* amorphous Si3N4 with 4.3 NH2 and 4.3 NH per nm², surface N atom (bonded to 2 H and Si, and to Ga of the adsorbate; 0.8 Å below the adsorbate-free surface's top heavy atom) beside intact adsorbed GaEt3, coverage 0.86 per nm²: r²SCAN+rVV10 (remark: one small patch, and a learned potential made the glass; the surface is metastable, as it has a lower form) length of the N–H bond 1.02 Å, length of the N–Si bond 1.80 Å, d(N–Ga_ads) 2.15 Å